Q: What does CHGNet 0.3.0 (machine-learned potential) give for TaNb2Cr2Mo in Cmmm (-1.2% biaxial strain in the (010) plane)?
A: The lowest ω_opt(Γ) (< 0 if imaginary) is 29.55 1/cm.